Computed values

Calculations on the (100) surface of FeAl6 in Cmcm (no spin) with DFT-r2SCAN yield a surface energy per unit area of 1.3 J m⁻².
With DFT-r2SCAN, we obtain for Mn3Co4Ge in R-3m a net transport spin polarization along the majority-spin direction of 100 %, a smallest principal plasma frequency of 2.37 eV, a max. eigenvalue of the ωp tensor of 2.90 eV, a resistivity–MFP product of 19.4 10⁻¹⁶ Ω m², a resistivity–mean free path product along the most favorable axis of 17.6 10⁻¹⁶ Ω m² and a ρλ figure of merit along the least favorable axis of 24.1 10⁻¹⁶ Ω m².
With r2SCAN+rVV10, we obtain for Bi24AuSb7S48 in P1 a net magnetization of 0.0 μB per atom.
Calculations on ThOSe (thorium oxyselenide) in P4/nmm with DFT-r2SCAN yield a vertical energy gap from the conduction band edge to the next band up of 1.15 eV, a minimum VB1–VB2 splitting over states near the VBM of 0.00 eV, a smallest principal effective mass of holes of 0.40 m_e, a hole effective mass in the heaviest direction of 0.86 m_e, a depth of the highest opposite-spin valence state below the valence band maximum of 0.00 eV and an energy separation to the next band at the valence band maximum of 0.00 eV.
With DFT-r2SCAN, we obtain for ordered AgAlSe1.5S0.5 in C2 a density ρ of 4.73 g cm⁻³, an energy relative to competing phases of 2 meV atom⁻¹ and a cohesive energy (E_coh) of 3.72 eV/atom.
Calculations on CaGeSe2 in R-3m with DFT-HSE06 yield a calculated minimum direct band gap of 1.94 eV and a calculated band gap with SOC of 1.91 eV.
With r2SCAN+rVV10, we obtain for CaZrV2O8 in I-4m2 a density ρ of 4.01 g cm⁻³, an energy relative to competing phases of -23 meV atom⁻¹ and a cohesive energy (E_coh) of 6.51 eV/atom.
Calculations on Ag8Bi7GaF32 in C2/m with r2SCAN0 yield a calculated minimum direct band gap of 4.94 eV, a density ρ of 6.94 g cm⁻³ and an energy relative to competing phases of 39 meV atom⁻¹.